Simulation summary

## amorphous-phase InGaZnO4, O atom (neighbours Ga at 1.88 Å (which has 4 O), Ga at 1.97 Å (5 O), Zn at 2.05 Å (4 O), Zn at 2.07 Å (4 O)), defect-free, quenched sample 4, 1 eV broadening, energy scale calibrated to ZnO's measured peak
LAK with a full core hole on r²SCAN geometries results
remark: such values missed their lab check; a learned potential made the glass
rising-edge energy at 0.25 Mb in the O K-edge absorption spectrum: 532.75 eV
O K-edge XAS centroid (528–548 eV): 538.86 eV
O K-edge NEXAFS peak position (1st of 2): 535.0 eV
position of the 2nd of 2 oxygen K-edge absorption peaks: 541.3 eV